Simulation summary

Formula	Space group	System	Theory	Principal ¹⁷O hyperfine value (smallest in size) [MHz]	Principal ¹⁷O hyperfine value (middle in size) [MHz]	Principal ¹⁷O hyperfine value (largest in size) [MHz]	Core-polarization part of the isotropic ¹⁷O hyperfine coupling [MHz]
alpha-Al2O3	R-3c	C on O's site, charge 0, spin 1, about C2 symmetry, nucleus: O with 4 Al at 1.85 to 1.98 Å, 2.8 Å from the atom with the most spin, mean of 2 alike	HSE06	-4.12	-4.17	-12.9	2.10